Simulation summary

W$_{3}$ZrS$_{8}$ in P$\bar{6}$m2, #187 by r²SCAN+D3(BJ) => ρ$_{calc}$ 6.579 g cm⁻³, average nearest-neighbor distance 2.444 Å, cell parameter a 3.257 Å, c-axis lattice parameter 24.70 Å, average nearest-neighbor distance at the 6-coordinate Zr site 2.502 Å
Ba4Zr3Se10 in I4/mmm by r²SCAN => ρ$_{calc}$ 5.229 g cm⁻³, average nearest-neighbor distance 2.811 Å, cell parameter a 5.244 Å, c-axis lattice parameter 37.24 Å, mean first-shell distance at the Se site 2.637 Å
Cu$_{3}$Bi in Pmmn, #59 by r²SCAN => ρ$_{calc}$ 10.28 g cm⁻³, average nearest-neighbor distance 2.561 Å, cell parameter a 4.175 Å, lattice constant b 5.413 Å, c-axis lattice parameter 5.712 Å, average nearest-neighbor distance at the 12-coordinate Bi site 2.986 Å
BaSnCl4 in P4/mmm by HSE => ρ$_{calc}$ 3.651 g cm⁻³, average nearest-neighbor distance 3.051 Å, cell parameter a 5.028 Å, c-axis lattice parameter 7.157 Å, average nearest-neighbor distance at the 8-coordinate Sn site 3.033 Å
TiNb$_{11}$ in Immm, #71 by r²SCAN => ρ$_{calc}$ 8.270 g cm⁻³, average nearest-neighbor distance 2.832 Å, cell parameter a 4.651 Å, lattice constant b 9.356 Å, c-axis lattice parameter 9.873 Å, average nearest-neighbor distance at the 8-coordinate Ti site 2.866 Å
ScAgIn$_{2}$ in P4/mmm, #123, P4/mmm ordering, 33% unlike pairs by r²SCAN => ρ$_{calc}$ 7.545 g cm⁻³, average nearest-neighbor distance 3.009 Å
Ta$_{2}$Si$_{3}$C$_{2}$Ge$_{3}$ in R3m, #160 by r²SCAN => ρ$_{calc}$ 6.961 g cm⁻³, average nearest-neighbor distance 2.141 Å, cell parameter a 3.296 Å, c-axis lattice parameter 52.34 Å, mean first-shell distance at the Ta site 2.456 Å
Mo2Cr3 in I4/mmm by r²SCAN => ρ$_{calc}$ 8.809 g cm⁻³, average nearest-neighbor distance 2.556 Å, cell parameter a 2.971 Å, c-axis lattice parameter 14.86 Å, average nearest-neighbor distance at the 14-coordinate Mo site 2.751 Å
MnCoPtAu6 in Cm by r²SCAN => ρ$_{calc}$ 16.73 g cm⁻³, average nearest-neighbor distance 2.782 Å, cell parameter a 9.144 Å, lattice constant b 4.057 Å, c-axis lattice parameter 8.539 Å, cell angle beta (conventional cell) 110.9 °
WTaPd4 in P4/mmm by r²SCAN => ρ$_{calc}$ 14.18 g cm⁻³, average nearest-neighbor distance 2.762 Å, cell parameter a 2.796 Å, c-axis lattice parameter 11.85 Å, average nearest-neighbor distance at the 12-coordinate Ta site 2.787 Å
ZrCoGe in P6$_{3}$/mmc, #194 by GGA-PBEsol => ρ$_{calc}$ 8.106 g cm⁻³, average nearest-neighbor distance 2.513 Å, cell parameter a 4.072 Å, c-axis lattice parameter 6.355 Å, average nearest-neighbor distance at the 14-coordinate Zr site 2.886 Å
Sr2CoPd3Al4 in P-4m2 by GGA-PBEsol => ρ$_{calc}$ 5.759 g cm⁻³, average nearest-neighbor distance 2.649 Å, cell parameter a 4.334 Å, c-axis lattice parameter 10.15 Å, mean first-shell distance at the Al site 2.509 Å
Y2VCo2 in Immm by r²SCAN => ρ$_{calc}$ 6.333 g cm⁻³, average nearest-neighbor distance 2.543 Å, cell parameter a 3.684 Å, lattice constant b 5.519 Å, c-axis lattice parameter 8.941 Å, average nearest-neighbor distance at the 4-coordinate V site 2.298 Å
Ta5Au7 in C2/m by r²SCAN => ρ$_{calc}$ 18.27 g cm⁻³, average nearest-neighbor distance 2.858 Å, cell parameter a 9.172 Å, lattice constant b 4.112 Å, c-axis lattice parameter 11.64 Å, cell angle beta (conventional cell) 109.0 °
VRu3 in Pm-3m by r²SCAN => ρ$_{calc}$ 10.93 g cm⁻³, average nearest-neighbor distance 2.669 Å, cell parameter a 3.775 Å, average nearest-neighbor distance at the 12-coordinate Ru site 2.669 Å
C$_{4}$H$_{6}$ in C2/m, #12, -2.25% isotropic strain within the (001) plane by r²SCAN+D3(BJ) => ρ$_{calc}$ 1.058 g cm⁻³, average nearest-neighbor distance 1.115 Å, min. H–1NN distance 1.092 Å, longest H bond length in the first coordination shell 1.093 Å